First-principles data

* FeTiV4O12 (space group C2, no. 5): r2SCAN+U electrons per atom (filled shells, O 2p) 4.8, band centre from the valence band top (filled shells, O 2p) -4.06 eV
* YPd5Au2 (space group Pbam, no. 55): r²SCAN electrons per atom (filled shells, Y 4d) 2.0, band centre from the Fermi level (filled shells, Y 4d) -3.27 eV, electrons per atom (filled shells, Pd 4d) 9.4, band centre from the Fermi level (filled shells, Pd 4d) -2.39 eV, electrons per atom (filled shells, Au 5d) 9.7, band centre from the Fermi level (filled shells, Au 5d) -4.42 eV
* HoAsSe (space group Pnma): r²SCAN electrons per atom (filled shells, Ho 5d) 2.0, electrons per atom (filled shells, As 4s) 1.7, band centre from the Fermi level (filled shells, As 4s) -10.85 eV, electrons per atom (filled shells, As 4p) 3.4, electrons per atom (filled shells, Se 4p) 4.6, band centre from the Fermi level (filled shells, Se 4p) -2.80 eV
* Mg6Ga5Sn (space group Immm, no. 71): r²SCAN electrons per atom (filled shells, Ga 4s) 1.5, band centre from the Fermi level (filled shells, Ga 4s) -6.00 eV, electrons per atom (filled shells, Ga 4p) 2.8, band centre from the Fermi level (filled shells, Ga 4p) -3.10 eV, electrons per atom (filled shells, Sn 5s) 1.6, band centre from the Fermi level (filled shells, Sn 5s) -7.39 eV
* BaPt2SnSb (space group P21/m, no. 11): r²SCAN electrons per atom (filled shells, Sn 5p) 2.9, band centre from the Fermi level (filled shells, Sn 5p) -3.24 eV, electrons per atom (filled shells, Sb 5s) 1.7, band centre from the Fermi level (filled shells, Sb 5s) -9.72 eV, electrons per atom (filled shells, Sb 5p) 3.6, band centre from the Fermi level (filled shells, Sb 5p) -3.67 eV
* TaCo2B2 (space group P21/m, no. 11): r²SCAN electrons per atom (filled shells, Ta 5d) 3.9, band centre from the Fermi level (filled shells, Ta 5d) -3.32 eV, electrons per atom (filled shells, Co 3d) 7.8, band centre from the Fermi level (filled shells, Co 3d) -2.35 eV, electrons per atom (filled shells, B 2p) 2.7, band centre from the Fermi level (filled shells, B 2p) -4.56 eV
* Sc2Hf2Ag (space group I4/mmm, no. 139): r²SCAN electrons per atom (filled shells, Sc 3d) 1.8, band centre from the Fermi level (filled shells, Sc 3d) -1.22 eV, electrons per atom (filled shells, Hf 5d) 3.1, band centre from the Fermi level (filled shells, Hf 5d) -1.43 eV, electrons per atom (filled shells, Ag 4d) 9.8, band centre from the Fermi level (filled shells, Ag 4d) -5.31 eV
* Hf4Bi3S (space group Pmmn, no. 59): r2SCAN+rVV10 electrons per atom (filled shells, S 3p) 4.5, band centre from the Fermi level (filled shells, S 3p) -4.89 eV
* Mg4PdSn2 (space group Cmmm, no. 65): r²SCAN electrons per atom (filled shells, Pd 4d) 9.5, band centre from the Fermi level (filled shells, Pd 4d) -3.26 eV, electrons per atom (filled shells, Sn 5s) 1.8, band centre from the Fermi level (filled shells, Sn 5s) -7.33 eV, electrons per atom (filled shells, Sn 5p) 3.7, band centre from the Fermi level (filled shells, Sn 5p) -2.67 eV
* BaZnBi3 (space group Pmn21): r2SCAN+rVV10 electrons per atom (filled shells, Bi 6p) 3.8, band centre from the Fermi level (filled shells, Bi 6p) -2.62 eV
* Ra3In2Bi4 (space group C2/m, no. 12): r2SCAN+rVV10 electrons per atom (filled shells, In 5s) 1.3, band centre from the Fermi level (filled shells, In 5s) -5.35 eV, electrons per atom (filled shells, In 5p) 1.9, electrons per atom (filled shells, Bi 6s) 1.8, band centre from the Fermi level (filled shells, Bi 6s) -10.49 eV, electrons per atom (filled shells, Bi 6p) 4.1
* Hf5MnSb2 (space group I4/mcm, no. 140): r²SCAN electrons per atom (filled shells, Sb 5p) 3.6, band centre from the Fermi level (filled shells, Sb 5p) -4.00 eV
* Li2AcPO (space group Cmcm, no. 63): r²SCAN electrons per atom (filled shells, O 2p) 4.9, band centre from the valence band top (filled shells, O 2p) -3.93 eV
* La2BiSb (space group R-3m, no. 166): r2SCAN+rVV10 electrons per atom (filled shells, La 5d) 1.9, electrons per atom (filled shells, La 4f) 0.2, band centre from the Fermi level (filled shells, La 4f) -1.15 eV, electrons per atom (filled shells, Bi 6s) 1.6, band centre from the Fermi level (filled shells, Bi 6s) -10.14 eV, electrons per atom (filled shells, Bi 6p) 3.7
* AgNbTeO6 (space group P-31c, no. 163): r²SCAN electrons per atom (filled shells, Ag 4d) 9.9, band centre from the valence band top (filled shells, Ag 4d) -1.10 eV, electrons per atom (filled shells, Nb 4d) 2.5, band centre from the valence band top (filled shells, Nb 4d) -4.98 eV, electrons per atom (filled shells, Te 5s) 0.7, band centre from the valence band top (filled shells, Te 5s) -10.54 eV
* Sr5Al4 (space group C2/m): r²SCAN electrons per atom (filled shells, Al 3p) 3.0, band centre from the Fermi level (filled shells, Al 3p) -1.24 eV